DFT results

DFT (PBEsol) predicts that tetragonal MgTiAgIn [P4mm] has an electronic density of states near the Fermi level (within about 0.2 eV) of 0.689 states/eV per atom, a mean Fermi speed of 3.525 10⁵ m/s, a G_Hill of 36.40 GPa, a modulus of elasticity (Hill average) of 94.95 GPa, a C11 of 122.4 GPa and a C12 of 51.49 GPa.
optB88-vdW gives post-perovskite MgGeO3 [Cmcm] (+2.25% uniaxial deformation along [010], cell otherwise fixed) a total energy per atom referenced to zero strain of 4.468 meV atom⁻¹ and a σ (uniaxial, tension positive) of 7.100 GPa.